| formula | case | theory | remark | quadrupole coupling C_Q of ¹⁷O [MHz] | field-gradient asymmetry η |
|---|---|---|---|---|---|
| glassy InGaZnO<sub>4</sub> | O atom (neighbours Ga at 1.93 Å (which has 4 O), Zn at 2.04 Å (4 O), In at 2.07 Å (5 O), In at 2.45 Å (3 O); 3.47 Å from the defect) at an O vacancy holding one H (charge -1; as H on metal; the missing O was bonded to 1 Ga and 2 Zn; nearest metals Ga at 1.8 Å, Zn at 2.1 Å, In at 2.5 Å, Zn at 3.0 Å and Zn at 3.4 Å) | LAK on r2SCAN geometries | such values missed their lab check; a learned potential made the glass; metals trap two of the electrons, and in HSE06 such forms are almost never as stable as charge +1; includes a lasting rearrangement of the glass | -1.97 | 0.69 |